formula & space group & case & theory & remark & result \\
\hline
monoclinic HfO2 & P21/c & N on O's site next to interstitial H, on the O site with 3 Hf neighbours at a mean 2.08 Å, net spin 0 μB at charge +2 and 1 μB at charge +1 & DFT-HSE06 & one charge is never the lowest (negative U) & double donor level (+2/+1) above E$_v$ 2.02 eV; double donor level (+2/+1) below E$_c$ 3.70 eV \\
freestanding ZrO$_2$ membrane with (111) faces and 8 cation layers, derived from the polar oIII polymorph (Pca2_1) & - & polar axis c, with 4 H2O taken up on each face per 46 Å² cell & r2SCAN+rVV10 & not checked against measurements & mean bond distance from O to its 3 nearest-neighbor cations at the surface the polarization points away from 2.11 Å; mean QTAIM charge of O coordinated by 3 cations at the negative-polarization surface -1.32 e; mean bond distance from O to its 4 nearest-neighbor cations at the surface the polarization points away from 2.19 Å; mean QTAIM charge of O coordinated by 4 cations at the negative-polarization surface -1.35 e; mean M–(μ_1-OH) distance on the P− side 2.10 Å; mean q$_{Bader}$ of OH bound to 1 cation (P− surface) -0.68 e \\
polar o-ZrO$_2$ co-doped on the cation sublattice with La (6.25%) and Nb (6.25%) & - & (001) film at +2% biaxial strain, one quasi-random Zr28La2Nb2O64 cell & DFT-r2SCAN & not checked against measurements & ε$_r$^S (static, mean) 33.3; through-thickness static dielectric constant at fixed strain 38.0; average high-frequency dielectric constant ε$_∞$ 5.03; ε$_a$ at fixed strain (static, long axis) 23.0; constant-strain static dielectric constant, b-axis component 38.9; ε$_{33}$^S (static, polar axis c) 38.0 \\
bare C54-TiSi2(001) & - & surface Ti atom (bonded to 4 Si, and to O of the adsorbate; 0.2 Å above the adsorbate-free surface's top heavy atom) beside reacted O3 (split into 3 × O (on Si and Ti)), coverage 0.64 per nm² & PBEsol ΔSCF on r2SCAN+rVV10 geometries & its lab check passed, but had no case like this; the thin slab distorts; the surface is metastable, as it has a lower form; other products may be lower & Ti 2p3/2 CLS relative to the substrate component 1.06 eV \\
intermediate in the gas-phase ligand-exchange reaction TaF$_5$ + Al(CH$_3$)$_2$Cl → TaClF$_4$ + Al(CH$_3$)$_2$F & - & singlet, with both the old and the new bonds & ωB97X-D3(BJ) & - & entropy with respect to the infinitely separated reactants (298 K, 1 bar) -177.5 J/(mol K); sum of Hirshfeld atomic charges Σq over the fragment from reactant 1 -0.07 e \\
SiBr$_3$N(CH$_3$)$_2$ on Si-terminated hexagonal MoSi$_2$(10$\bar{1}$1) & - & - & r2SCAN+rVV10//rev-vdW-DF2 & the same calculation in rev-vdW-DF2 missed its lab check on binding energies & adsorption free energy in the harmonic approximation at 200 °C and 10 Pa 0.67 eV; adsorption free energy in the harmonic approximation at 300 °C and 10 Pa 0.96 eV; adsorption free energy in the harmonic approximation at 400 °C and 10 Pa 1.24 eV \\
dissociation of AlBr$_3$ into AlBr$_2$ and Br in the gas phase & - & - & r2SCAN-D4//ωB97X-D3(BJ) & not checked against measurements & bond dissociation energy at 0 K 4.13 eV \\
amorphous In-Zn oxide (In:Zn = 1:2) & - & metal with a share of the trapped electrons at an O vacancy (charge 0) & HSE06 on r2SCAN geometries & such values missed their lab check, which had only other elements; a learned potential made the glass; some sites may ionize in a larger cell; some sites aren't minima in HSE06; some sites include a lasting rearrangement of the glass & ¹¹⁵In C_Q magnitude (mean of 10 In sites) 260 MHz; minimum magnitude of the ¹¹⁵In quadrupolar coupling constant C_Q over 10 In sites 56 MHz; ¹¹⁵In quadrupole coupling e²qQ/h (C_Q), largest magnitude among 10 sites occupied by In 485 MHz; ¹¹⁵In C_Q magnitude std. dev. (1σ, 10 In sites) 121 MHz; average absolute ¹¹⁵In quadrupole coupling constant C_Q for the 4 sites where In is bonded to 3 O 341 MHz; average absolute ¹¹⁵In quadrupole coupling constant C_Q for the 3 sites where In is bonded to 4 O 253 MHz \\
clean Mo(110) surface & - & C atom (in CH3Al; bonded to 3 H and Al) of the adsorbed product of the step AlMe2* → AlMe* + Me* (earlier: AlMe3 monomer dissociates at its bond to Me), coverage 0.89 per nm² & PBEsol ΔSCF on r2SCAN+rVV10 geometries & not checked against measurements; the product may have lower forms; a charge-transfer final state, so the main line may lie higher & C 1s binding energy shift relative to C bonded to 3 H and Al in gas-phase trimethylaluminum, with the work function of the adsorbate-free surface added -1.15 eV \\
SiMe2(NMe2)2 adsorbed on bare TiN(100) & - & coverage 0.86 per nm², intact & r2SCAN+rVV10 & - & net Bader charge of the adsorbate -0.07 e; adsorbate-induced work-function shift, Δφ -0.96 eV \\
Ni substituting for Al at the Σ3 (111)[1$\bar{1}$0] symmetric tilt grain boundary in RhAl with the CsCl structure & - & one solute atom per 0.61 nm² & DFT-r2SCAN & not checked against measurements; the fracture surfaces are metastable & free-surface minus interface segregation energy per solute atom (Rice-Wang, negative = embrittling), with the solute at its as-cleaved surface site 0.71 eV; change in work of separation per unit area (solute left in its as-cleaved position) 0.19 J m⁻²; ΔE$_{seg}$,surf vs substitutional site in bulk RhAl, as-cleaved solute position, negative if bound 0.42 eV \\
F-43m 3C-SiC with B impurities filling 3.7% of the Si sites (N_B = 1.8×10²¹ cm⁻³) & - & periodic array of neutral dopants, at the undoped r2SCAN lattice, no spin-orbit coupling & DFT-r2SCAN & the same calculation in HSE06 missed its lab check & theoretical change in the gap between the host-like VBM and CBM on doping -0.031 eV \\